monoclinic MgZn7O8 (Cm, monoclinic), biaxial ε∥ = +1.6%, (100) plane
functional: r2SCAN
electron band mass: 0.22 m₀

Mg2MnSe3 (Imm2)
functional: PBEsol
remark: without LO-TO splitting
highest phonon wavenumber at q = 0 (without LO–TO splitting): 283 cm⁻¹